Simulation summary

formula & space group & case & theory & remark & result \\
\hline
oxygen vacancy near the HfO$_{2}$/Si(001) interface & - & 0.3 Å into the amorphous HfO2 from interface 1, the upper (001) face of Si against HfO2, total charge 0, reaction: among the atoms of the O vacancy + H2, a step that breaks Si-H, Si-H and O-Hf and forms Si-H and Si-H & HSE06 & one path at one site in one model; not checked against measurements & energy difference between final and initial states, E$_{f}$ − E$_{i}$ 0.32 eV \\
orthorhombic Si$_{2}$ON$_{2}$ & #36 & $\mathrm{Sb_{Si}}$ defect & DD-RSH-CAM & a charge may not be stable; the carriers may be the host's own; the host's gap may be too wide; this method missed its lab check & (3−/4−) transition level above the valence band 7.48 eV; (3−/4−) transition level below the conduction band 0.63 eV \\
bare W(110) surface & - & reaction Mo(CO)6 → Mo(CO)5* + CO* at a full inhibitor layer of butylphosphonic acid (bound by BuPO3H2 → PC4H10O3* + ½ H2; 5.4 per nm²), less one molecule per cell,, simulation cell cross-section 1.48 nm² & r2SCAN+rVV10 & not checked against measurements; a higher saddle may lie on the way; from a constrained structure, not a true saddle; the inhibitors move aside, over an unknown barrier; the reference layer relaxed to a lower form & saddle-point energy relative to the isolated reactants 1.77 eV; activation barrier from the adsorbed state 2.31 eV; ΔE$_{TS}$, inhibited minus uninhibited surface, each at its best site 7.38 eV \\
amorphous form of InGaZnO$_{4}$ & - & In atom (bonded to 6 O; 2.54 Å from the defect) at interstitial H (charge +1; as a hydroxyl; nearest metals Zn at 2.2 Å, In at 2.5 Å, In at 2.6 Å, Ga at 2.6 Å and In at 2.7 Å) & LAK on r2SCAN geometries & such values missed their lab check, which had only other elements; a learned potential made the glass & ¹¹⁵In NMR quadrupolar coupling parameter C_Q -97 MHz \\